First-principles data

When substitutional fluorine on the oxygen site neighboring substitutional chlorine on the oxygen site (FO–ClO) in m-zirconia (charge +1, spin 1/2, on the O site with 3 Zr at a mean 2.09 Å and the O site with 3 Zr at a mean 2.09 Å, about C1 symmetry, nucleus: Zr with 5 O at 2.11 to 2.21 Å, 1 F at 2.30 Å and 1 Cl at 2.45 Å, with the most spin) is calculated with DD-PBE0 on HSE06 geometries (remark: not checked against measurements), the ⁹¹Zr quadrupole coupling constant C$_{Q}$ is -45.2 MHz.